First-principles data

Calculations on Nb₄S₈Ti (space group #194) with HSE06 hybrid DFT yield a maximum absolute site-projected moment within Ti spheres of 0.75 μ_B. Calculations on Ag₂MnNiO₄ (space group #10) with HSE06 hybrid DFT yield a maximum absolute site-projected moment within Mn spheres of 2.70 μ_B and a maximum absolute site-projected moment within Ni spheres of 1.68 μ_B.